Calculated properties

PBEsol + Kubo-Greenwood gives molybdenum atoms randomly occupying scandium lattice sites in Al₃Sc (space group Pm3̄m) (Sc-site fraction 23%, overall site fraction 5.8/100, no phonons, direction-averaged) a residual (zero-temperature) resistivity of 78.6 uOhm cm and a specific residual resistivity of the defects ρ0/c of 14 μΩ cm per % of sites.
r2SCAN + Kubo-Greenwood on PBEsol geometries predicts that randomly placed F atoms on Cu sites in Cu (space group Fm-3m) (2.9 per 100 lattice sites, atoms at rest, averaged over directions) (remark: many defects may have changed form on relaxing) has a residual (zero-temperature) resistivity of 11.5 uOhm cm and a specific residual resistivity of the defects ρ0/c of 4.0 μΩ cm per % of sites.
LDA + Kubo-Greenwood on PBEsol geometries predicts that boron atoms randomly occupying nitrogen lattice sites in ZrN (space group Fm3̄m) (N-site fraction 6%, overall site fraction 2.9/100, no phonons, direction-averaged) has a residual (zero-temperature) resistivity of 5.4 uOhm cm and a specific residual resistivity of the defects ρ0/c of 1.9 μΩ cm per % of sites.
PBEsol + Kubo-Greenwood gives a-Ru₆₀W₁₅C₂₅ (prepared by melt quenching, static atoms) (remark: the same calculation in r2SCAN missed its lab check on glasses; some light atoms bonded to each other; a learned potential made the glass) a ρ(T → 0) of 132 uOhm cm.
r2SCAN + Kubo-Greenwood on PBEsol geometries predicts that randomly placed F atoms on Si sites in TiSi2 (space group Fddd) (11.9 per 100 lattice sites, or 18% of the Si sites, atoms at rest, averaged over directions) (remark: the lattice partly rebuilt itself on relaxing) has a residual (zero-temperature) resistivity of 188 uOhm cm and a specific residual resistivity of the defects ρ0/c of 16 μΩ cm per % of sites.
PBEsol + Kubo-Greenwood gives indium atoms randomly occupying silicon lattice sites in NiSi (space group Pnma) (Si-site fraction 6%, overall site fraction 3.1/100, no phonons, direction-averaged) (remark: the extrapolation to zero broadening is over 20% unsure) a residual (zero-temperature) resistivity of 11.5 uOhm cm and a specific residual resistivity of the defects ρ0/c of 3.7 μΩ cm per % of sites.
LDA + Kubo-Greenwood on PBEsol geometries predicts that niobium atoms randomly occupying aluminum lattice sites in RuAl (space group Pm3̄m) (Al-site fraction 12%, overall site fraction 6.1/100, no phonons, direction-averaged) has a residual (zero-temperature) resistivity of 28.1 uOhm cm and a specific residual resistivity of the defects ρ0/c of 4.6 μΩ cm per % of sites.
LDA + Kubo-Greenwood on PBEsol geometries predicts that ruthenium atoms randomly occupying hafnium lattice sites in HfN (space group Fm3̄m) (Hf-site fraction 24%, overall site fraction 12.0/100, no phonons, direction-averaged) (remark: the true value may be far higher, owing to localization; not fully relaxed) has a residual (zero-temperature) resistivity of 446 uOhm cm and a specific residual resistivity of the defects ρ0/c of 37 μΩ cm per % of sites.
r2SCAN + Kubo-Greenwood on PBEsol geometries gives silver atoms randomly occupying tungsten lattice sites in W (space group Im3̄m) (c = 3.0/100 per lattice site, no phonons, direction-averaged) (remark: spin-orbit coupling, which is left out, would probably raise it) a residual (zero-temperature) resistivity of 25.5 uOhm cm and a specific residual resistivity of the defects ρ0/c of 8.5 μΩ cm per % of sites.
r2SCAN + Kubo-Greenwood on PBEsol geometries gives fluorine atoms randomly occupying aluminum lattice sites in Al (space group Fm3̄m) (c = 2.9/100 per lattice site, no phonons, direction-averaged) (remark: many defects may have changed form on relaxing) a residual (zero-temperature) resistivity of 9.4 uOhm cm and a specific residual resistivity of the defects ρ0/c of 3.3 μΩ cm per % of sites.
PBEsol + Kubo-Greenwood predicts that a-W₃₀Si₄₅N₂₅ (prepared by melt quenching, static atoms) (remark: the same calculation in r2SCAN missed its lab check on glasses; the true value may be far higher, owing to localization; glasses richer in Si come out far too low; quenched so fast that a real film may be bonded otherwise; not fully relaxed; a learned potential made the glass) has a ρ(T → 0) of 382 uOhm cm.
PBEsol + Kubo-Greenwood gives cobalt atoms randomly occupying silicon lattice sites in Co₂Si (space group Pnma) (defects on 12.0 out of 100 sites in the crystal or 36% of silicon positions, ferromagnetic start, no atomic motion, orientational average, majority and minority spins conducting in parallel) (remark: may be somewhat high, as the method gives the perfect crystal a resistivity too; spin mixing could raise it; unreliable and perhaps mostly an artifact, as the method gives even the perfect crystal a sizable resistivity; the host has few or slow carriers, so it may be off severalfold; functionals differ widely on it; any ferromagnetism of this host is weak, and may not be real) a residual (zero-temperature) resistivity of 79.8 uOhm cm and a specific residual resistivity of the defects ρ0/c of 6.7 μΩ cm per % of sites.
r2SCAN + Kubo-Greenwood on PBEsol geometries predicts that randomly placed Ta atoms on Mo sites in Mo (space group Im-3m) (25.0 per 100 lattice sites, atoms at rest, averaged over directions) (remark: the extrapolation to zero broadening is over 20% unsure; spin-orbit coupling, which is left out, would probably raise it) has a residual (zero-temperature) resistivity of 6.6 uOhm cm and a specific residual resistivity of the defects ρ0/c of 0.26 μΩ cm per % of sites.
LDA + Kubo-Greenwood on PBEsol geometries gives a-Rh₅₀Ti₅₀ (prepared by melt quenching, static atoms) (remark: the same calculation in r2SCAN missed its lab check on glasses; a learned potential made the glass) a ρ(T → 0) of 176 uOhm cm.
LDA + Kubo-Greenwood on PBEsol geometries gives a-Ru₃₀Ta₄₅N₂₅ (prepared by melt quenching, static atoms) (remark: the same calculation in r2SCAN missed its lab check on glasses; a learned potential made the glass) a ρ(T → 0) of 186 uOhm cm.
r2SCAN + Kubo-Greenwood on PBEsol geometries predicts that antisite disorder in Ru2Al3 (space group I4/mmm) (long-range order parameter 0.50, where 1 is ordered and 0 random, begun with parallel moments, atoms at rest, averaged over directions, two spin channels in parallel) (remark: not checked against measurements; spin mixing could raise it; a cell changed shape, which a film might not allow; this functional tends to overestimate metals' moments; relaxed without spin) has a residual (zero-temperature) resistivity of 254 uOhm cm.
r2SCAN + Kubo-Greenwood on PBEsol geometries gives rhenium atoms randomly occupying tantalum lattice sites in Ta (space group Im3̄m) (c = 3.0/100 per lattice site, no phonons, direction-averaged) a residual (zero-temperature) resistivity of 3.5 uOhm cm and a specific residual resistivity of the defects ρ0/c of 1.2 μΩ cm per % of sites.
LDA + Kubo-Greenwood on PBEsol geometries gives randomly placed Al atoms on Sc sites in Sc2Al (space group P63/mmc) (5.9 per 100 lattice sites, or 9% of the Sc sites, atoms at rest, averaged over directions) a residual (zero-temperature) resistivity of 135 uOhm cm and a specific residual resistivity of the defects ρ0/c of 23 μΩ cm per % of sites.
LDA + Kubo-Greenwood on PBEsol geometries predicts that titanium atoms randomly occupying aluminum lattice sites in IrAl (space group Pm3̄m) (Al-site fraction 6%, overall site fraction 2.8/100, no phonons, direction-averaged) (remark: the extrapolation to zero broadening is over 20% unsure; spin-orbit coupling, which is left out, would probably raise it) has a residual (zero-temperature) resistivity of 45.7 uOhm cm and a specific residual resistivity of the defects ρ0/c of 16 μΩ cm per % of sites.
r2SCAN + Kubo-Greenwood on PBEsol geometries gives randomly placed Ni atoms on Co sites in CoSi2 (space group Fm-3m) (5.8 per 100 lattice sites, or 17% of the Co sites, atoms at rest, averaged over directions) (remark: the extrapolation to zero broadening is over 20% unsure) a residual (zero-temperature) resistivity of 3.4 uOhm cm and a specific residual resistivity of the defects ρ0/c of 0.59 μΩ cm per % of sites.
PBEsol + Kubo-Greenwood predicts that rhenium atoms randomly occupying nickel lattice sites in NiAl (space group Pm3̄m) (Ni-site fraction 6%, overall site fraction 2.8/100, no phonons, direction-averaged) has a residual (zero-temperature) resistivity of 25.0 uOhm cm and a specific residual resistivity of the defects ρ0/c of 8.8 μΩ cm per % of sites.
PBEsol + Kubo-Greenwood predicts that silver atoms randomly occupying iridium lattice sites in Ir (space group Fm3̄m) (c = 2.9/100 per lattice site, no phonons, direction-averaged) has a residual (zero-temperature) resistivity of 9.3 uOhm cm and a specific residual resistivity of the defects ρ0/c of 3.2 μΩ cm per % of sites.
PBEsol + Kubo-Greenwood gives randomly placed Ti atoms on Al sites in CuAl2 (space group I4/mcm) (11.9 per 100 lattice sites, or 18% of the Al sites, atoms at rest, averaged over directions) a residual (zero-temperature) resistivity of 102 uOhm cm and a specific residual resistivity of the defects ρ0/c of 8.6 μΩ cm per % of sites.
LDA + Kubo-Greenwood on PBEsol geometries predicts that a-Ru₃₀Si₄₅O₂₅ (prepared by melt quenching, static atoms) (remark: the same calculation in r2SCAN missed its lab check on glasses; the true value may be far higher, owing to localization; glasses richer in Si come out far too low; its elements have begun to separate, so it may depend on the cell's size; a learned potential made the glass) has a ρ(T → 0) of 734 uOhm cm.